Calculated properties

| Formula | Case | Method | Remark | Result |
|---|---|---|---|---|
| melt-quenched amorphous 67.5SiO2–22.7Y2O3–9.8MgO (mol%) | - | hybrid DFT (HSE06) | a learned potential made the glass | calculated band gap including tail states 5.672 eV |
| melt-quenched amorphous 51.9SnO2–23.5Ga2O3–24.7ZnO (mol%) | - | r2SCAN+rVV10 | a learned potential made the glass | 300 K min. thermal conductivity (Cahill-Pohl) 1.0 W/m-K; high-temperature k_min from the Cahill model 1.2 W/m-K; longitudinal acoustic velocity 5.44 km s⁻¹; shear wave velocity 2.83 km s⁻¹ |
| melt-quenched amorphous Ga40O60 | interstitial Ti (Ti_{i}), mean over sites, Fermi level at the valence band's top, against ω-Ti | DFT (r2SCAN) | the same calculation in HSE06 failed its lab check; a learned potential made the glass; only 1 of 6 sites gave a value | E_f (q = 0) -0.44 eV |
| amorphous Si66Mg20Ge14 oxide | - | r2SCAN+rVV10 | a learned potential made the glass; the cells have voids | 300 K min. thermal conductivity (Cahill-Pohl) 1.0 W/m-K; high-temperature k_min from the Cahill model 1.2 W/m-K; longitudinal acoustic velocity 5.57 km s⁻¹; shear wave velocity 3.26 km s⁻¹ |
| melt-quenched amorphous Si40N40O20 | vanadium replacing Si, mean over sites | hybrid DFT (HSE06) | this method missed its lab check in oxides; a learned potential made the glass | ε_vert(-2→-1) − E_VBM 2.91 eV; E_CBM − ε_vert(-2→-1) 1.78 eV |
| melt-quenched amorphous Ge32P12S38Te18 | - | r2SCAN+rVV10 | a learned potential made the glass; this method failed its lab check; its conductivities tend to be low | κ_AF(300 K) 0.177 W/m-K; thermal diffusivity κ/(ρc) at room temperature 0.129 mm²/s |
| melt-quenched amorphous 25.6Ga2O3–24.8In2O3–49.6ZnO (mol%) | - | r2SCAN+rVV10 | a learned potential made the glass; this method failed its lab check; its conductivities tend to be low | Allen–Feldman thermal conductivity κ_AF at T = 100 K 0.453 W/m-K; Allen–Feldman thermal conductivity κ_AF at T = 150 K 0.586 W/m-K; Allen–Feldman thermal conductivity κ_AF at T = 200 K 0.675 W/m-K; Allen–Feldman thermal conductivity κ_AF at T = 250 K 0.736 W/m-K; Allen–Feldman thermal conductivity κ_AF at T = 400 K 0.829 W/m-K; Allen–Feldman thermal conductivity κ_AF at T = 500 K 0.856 W/m-K |
| melt-quenched amorphous 58.3TiO2–27.4ZrO2–11.4Nb2O5–2.9La2O3 (mol%) | - | DFT (r2SCAN) | a learned potential made the glass | ε_s 26.718 |
| melt-quenched amorphous Ge33.33O66.67 | Mo replacing Ge (MoGe), mean over sites | hybrid DFT (HSE06) | this method failed its lab check; a learned potential made the glass | effective on-site correlation energy U at charge +1 1.62 eV; effective on-site correlation energy U at charge 0 1.58 eV |
| melt-quenched amorphous 56.1Ta2O5–37.4SiO2–6.5Al2O3 (mol%) | - | r2SCAN+rVV10 | a learned potential made the glass | high-frequency dielectric constant 3.52; ε(0) 12.5 |
| melt-quenched amorphous Ge50Se27Te23 | - | r2SCAN+rVV10 | a learned potential made the glass | average Ge Born effective charge Z* 2.01 e; average Se Born effective charge Z* -2.21 e; average Te Born effective charge Z* -1.78 e |
| melt-quenched amorphous Ge18Sb17Se65 | - | r2SCAN+rVV10 | a learned potential made the glass | specific heat capacity in the harmonic approximation at 500 K 0.288 J g⁻¹ K⁻¹; specific heat capacity in the harmonic approximation at 600 K 0.289 J g⁻¹ K⁻¹ |